Computed values

Compound; Symmetry; Theory; Remark; Magnetic moment per atom [μB/atom]
CeB₂C; R3̄m; DFT (r2SCAN); -; 0.0
cubic K₂SiH₆; Fm3̄m; r²SCAN+rVV10; -; 0.0
Ca₄Au₅Ge₃; Pm; r²SCAN+rVV10; -; 0.0
LaHf₃N₄; R3̄m; DFT (r2SCAN); -; 0.0
SrMg3Ga; P21/m; DFT (r2SCAN); -; 0.0
Sn₄TeSe₃; Pm; HSE06+D3; -; 0.0
Cd5Te4S; R3m; DFT (r2SCAN); -; 0.0
Hf₂Se; P6₃/mmc; optB86b-vdW; -; 0.0
CdGaSbS; R3m; hybrid DFT (HSE06); -; 0.0
CuZr₄S₈; P3m1; DFT (r2SCAN); -; 0.0
LaMnSbO₆; P3̄1c; DFT (r2SCAN); -; 0.0
CsAg3Te3; Pm-3n; DFT (r2SCAN); -; 0.0
In₂IrO₆; P4₂/mnm; DFT (r2SCAN); -; 0.0
Sn₂MoO₆; P4₂/mnm; HSEsol; -; 0.0
ZnH2Se2O8; P21/c; r²SCAN+rVV10; -; 0.0
CdCrO4; Cmcm; HSE06+D3; -; 0.0
Mg3FeGe2O8; Pmc21; r²SCAN+U; -; 0.0
Ru₃Ge₇; Im3̄m; DFT-PBEsol; -; 0.0
Cu8GeS6; Pna21; DFT (r2SCAN); -; 0.0
Pr₄Ge₂I₃; P3̄m1; rev-vdW-DF2; 4f moments left out; 0.0
BaZr(BO₃)₂; R3̄c; DFT (r2SCAN); -; 0.0
Pd₂PtAg; Cmmm; rev-vdW-DF2; -; 0.0
CaV₂O₆; Pbcn; DFT (r2SCAN); -; 0.0
NiNb₂O₆; C2/c; r²SCAN+U; the magnetic order is undecided; 0.2
Ca₃Ga₂Si₃O₁₂ garnet; -; DFT (r2SCAN); -; 0.0
Ti₄In₂CO; P3̄m1; DFT (r2SCAN); the magnetic order is undecided; 0.0
SrPdCu; Pnma; DFT (r2SCAN); -; 0.0
B20 CoSi; P2₁3; DFT (r2SCAN); -; 0.0
MnPd6Tl; I4mm; DFT (r2SCAN); the magnetic order is undecided; 0.6
SrIn2O4; Pnma; r²SCANh; -; 0.0
V₃Si₂O₈; P2₁/c; r²SCAN+U+rVV10; -; 0.0
YPtBi; F4̄3m; DFT (r2SCAN); -; 0.0